Simulation summary

Within r2SCAN meta-GGA, CaPdZn$_4$ (F$\bar{4}$3m) is found to have a V$_{zz}$ at the Ca nucleus of 0.00 ×10²¹ V/m², a V$_{zz}$ at the Pd nucleus of 0.00 ×10²¹ V/m², a V$_{zz}$ at the Zn nucleus of -1.85 ×10²¹ V/m², a Zn quadrupolar asymmetry parameter η$_Q$ of 0.00, a magnitude of e²qQ/h at the Zn site of 5.45 MHz and a highest pure quadrupole resonance frequency of zinc of 1.63 MHz. Within r²SCAN+rVV10, C$_6$H$_8$N$_{10}$O$_{10}$ (P$\bar{1}$) is found to have a ΔE$_f$ of -0.23 eV/atom. Within r2SCAN meta-GGA, K$_5$(AsO$_4$)F$_2$ (Amm2) is found to have an O 2p orbital occupancy per atom of 5.1, a DOS-weighted average of E − E$_{VBM}$ over occupied O 2p states of -1.35 eV, a F 2p orbital occupancy per atom of 5.8 and a DOS-weighted average of E − E$_{VBM}$ over occupied F 2p states of -1.96 eV. Ba$_2$OSe (I$\bar{4}$2d) was studied in r²SCAN+rVV10, where its V/N equals 29.6 Å³/atom. Within r2SCAN meta-GGA, LaMgAuZn2 (Imm2) is found to have an unscreened Drude ħω_p of 5.26 eV, a smallest eigenvalue of the unscreened plasma frequency tensor of 4.40 eV, a lowest bulk plasmon energy of 11.59 eV, a LSPR quality factor −ε′/ε″ (λ = 633 nm) of 0.55, a total solar absorptance of an opaque surface of 32 % and a visible light transmittance of a 10 nm film of 30 %. La$_3$Ir$_2$CuIn$_3$ (P$\bar{6}$2m) was studied in r2SCAN meta-GGA, where its ω$_p$ equals 3.67 eV, its root-mean-square Fermi velocity equals 4.33 ×10⁵ m/s, its figure of merit ρ$_{0λ}$ equals 17.1 ×10⁻¹⁶ Ω m², its plasma frequency along the direction where it is lowest equals 2.77 eV, its maximum Drude plasma frequency equals 5.00 eV and its resistivity scaling figure of merit ρλ for the best axis equals 9.39 ×10⁻¹⁶ Ω m². Ba$_4$Ir (Cmmm) was studied in r²SCAN+rVV10, where its V/N equals 51.3 Å³/atom. Within r2SCAN meta-GGA, Hf$_3$Ti$_3$CoTe$_2$ (P$\bar{6}$2m) is found to have an elastic stiffness constant C$_{11}$ of 221 GPa, an elastic stiffness constant C$_{12}$ of 104 GPa, an elastic stiffness constant C$_{13}$ of 74.1 GPa, an elastic stiffness constant C$_{33}$ of 208 GPa and an elastic stiffness constant C$_{44}$ of 70.9 GPa. Within r2SCAN meta-GGA, Co$_3$Ni$_4$Rh (C2/m) is found to have an ω$_p$ of 5.84 eV, a root-mean-square Fermi velocity of 3.93 ×10⁵ m/s, a figure of merit ρ$_{0λ}$ of 7.02 ×10⁻¹⁶ Ω m², a plasma frequency along the direction where it is lowest of 4.63 eV, a maximum Drude plasma frequency of 6.87 eV and a resistivity scaling figure of merit ρλ for the best axis of 4.94 ×10⁻¹⁶ Ω m². Within r²SCAN shifted to the HSE06 gap + SOC, BaCaPb$_2$Cl$_8$ (Pmmm) is found to have a static refractive index n(0) of 1.95, a high-frequency dielectric constant of 3.81, an index of refraction at 589 nm of 2.01, a birefringence in the long-wavelength limit of 0.007, a birefringence value (Δn) at λ = 589 nm of 0.008 and a V$_d$ of 21. Within r2SCAN meta-GGA, Sc$_4$GeSiC (Cmcm) is found to have an ω$_p$ of 1.27 eV, a root-mean-square Fermi velocity of 3.80 ×10⁵ m/s, a figure of merit ρ$_{0λ}$ of 128 ×10⁻¹⁶ Ω m², a plasma frequency along the direction where it is lowest of 1.12 eV, a maximum Drude plasma frequency of 1.49 eV and a resistivity scaling figure of merit ρλ for the best axis of 105 ×10⁻¹⁶ Ω m². Within r2SCAN meta-GGA, TaFe$_4$Ag (F$\bar{4}$3m) is found to have a lightness (L*) of 81, a CIELAB a* of -4, a color parameter b* of 8 and a C* value in CIELAB color space of 9. CaLa$_4$Al$_5$ (P4/mmm) was studied in r2SCAN meta-GGA, where its elastic stiffness constant C$_{11}$ equals 63.7 GPa, its elastic stiffness constant C$_{12}$ equals 32.3 GPa, its elastic stiffness constant C$_{13}$ equals 47.6 GPa, its elastic stiffness constant C$_{33}$ equals 55.5 GPa, its elastic stiffness constant C$_{44}$ equals 48.2 GPa and its elastic stiffness constant C$_{66}$ equals 54.8 GPa. Rb3Mn2Cl4F3 (Imm2) was studied in r²SCAN+U, where its hole effective mass along the a axis equals 5.3 mₑ and its hole eff. mass (b direction) equals 26 mₑ. Ti$_2$FeAl (P4/mmm) was studied in r2SCAN meta-GGA, where its 400–700 nm absorption cross section per volume of a sphere in water in the small-particle limit equals 11 μm²/μm³ and its 700–1350 nm absorption cross section per volume of a sphere in water in the small-particle limit equals 4.9 μm²/μm³. Within r2SCAN meta-GGA, Fe$_2$RhPt (P4/mmm) is found to have a 450 nm reflectance of 67 %, a 550 nm reflectance of 68 %, a 633 nm reflectance of 66 % and a 650 nm reflectance of 67 %. monoclinic Sr2Cu2US5 (C2/m) was studied in HSE06 hybrid DFT, where its computed minimum vertical gap between the valence and conduction bands equals 1.78 eV. Mn$_3$Pt$_4$Au (Pmmm) was studied in r2SCAN meta-GGA, where its Mn 3d orbital occupancy per atom equals 5.5, its mean energy of the filled manganese 3d states measured from the Fermi level equals -3.22 eV, its Pt 5d orbital occupancy per atom equals 9.1, its mean energy of the filled platinum 5d states measured from the Fermi level equals -3.29 eV, its Au 5d orbital occupancy per atom equals 9.6 and its mean energy of the filled gold 5d states measured from the Fermi level equals -4.78 eV. Y$_2$Mg$_2$Co (C2/c) was studied in r2SCAN meta-GGA, where its mean Bader basin volume V$_{Bader}$ of Y equals 23.7 Å³, its mean Bader basin volume V$_{Bader}$ of Mg equals 18.7 Å³ and its mean Bader basin volume V$_{Bader}$ of Co equals 36.1 Å³. Within r2SCAN meta-GGA, Y$_2$RhIrSi$_4$ (Amm2) is found to have a lightness (L*) of 76, a CIELAB a* of -1, a color parameter b* of 8 and a C* value in CIELAB color space of 8. V$_2$CoB$_2$ (P4/mbm) was studied in r2SCAN meta-GGA, where its mean Bader effective charge Q$_B$ of V equals 1.22 e, its mean Bader effective charge Q$_B$ of Co equals -0.25 e and its mean Bader effective charge Q$_B$ of B equals -1.09 e. Ba$_2$SrB$_2$S$_6$ (C2/m) was studied in r²SCAN+rVV10, where its bulk modulus B equals 43 GPa. Within r2SCAN meta-GGA, Sc$_5$Al$_2$Bi$_2$ (Cmce) is found to have a wavelength of the dip in R(λ) of 570 nm and a dip reflectivity R$_{dip}$ of 39 %. Within r2SCAN meta-GGA, ScMgPt2 (Fm-3m) is found to have a DOS at the Fermi level of 0.48 per eV per atom. Within r²SCAN+U, K$_2$NaNpO$_4$ (P2/m) is found to have an O 2p orbital occupancy per atom of 4.8 and a DOS-weighted average of E − E$_{VBM}$ over occupied O 2p states of -2.85 eV. Within r2SCAN meta-GGA, Y$_2$NiPt$_4$Si$_3$ (P$\bar{4}$m2) is found to have a minimum platinum–silicon bond distance d$_{min}$ of 2.32 Å, a minimum nickel–platinum bond distance d$_{min}$ of 2.45 Å and a minimum yttrium–platinum bond distance d$_{min}$ of 3.11 Å. Within r2SCAN meta-GGA, CaPt$_4$Tl (F$\bar{4}$3m) is found to have a DOS at the Fermi level of 0.29 per eV per atom. Within r2SCAN meta-GGA, SrYPd$_2$Ga$_2$ (P$\bar{3}$m1) is found to have a G of 22.1 GPa, a Young's modulus of 60.0 GPa, a lateral contraction ratio ν of 0.36, a crystallographic density D$_x$ of 6.59 g cm⁻³, an inverse volume compressibility of 66.7 GPa and a universal anisotropic index of 0.24. Within r2SCAN meta-GGA, Au$_3$Zn$_4$Ga (P4/mmm) is found to have a V/N of 15.7 Å³/atom. NpH$_2$Br$_6$ (Pnnm) was studied in r²SCAN+rVV10, where its mean Bader effective charge Q$_B$ of Np equals 2.12 e, its mean Bader effective charge Q$_B$ of H equals 0.29 e and its mean Bader effective charge Q$_B$ of Br equals -0.45 e. Experiment gives Cu2GeS3 (Cc) a density of 4.36 g/cm³. Within r2SCAN meta-GGA, monoclinic copper germanium sulfide (Cc) is found to have a G of 37.0 GPa, a Young's modulus of 96.5 GPa, a lateral contraction ratio ν of 0.30, a crystallographic density D$_x$ of 4.48 g cm⁻³, an inverse volume compressibility of 82.1 GPa and a universal anisotropic index of 0.80. La2Pt2Ga (Cmmm) was studied in r2SCAN meta-GGA (remark: metallic, and in good metals electrons carry most of the heat), where its Pugh's ductility index (B/G) equals 3.05, its longitudinal speed of sound equals 3.37 km/s, its v$_t$ equals 1.61 km/s, its average elastic wave velocity v$_m$ equals 1.81 km/s, its Debye temperature equals 187 K and its glass limit of κ$_{lat}$ equals 0.44 W m-1 K-1.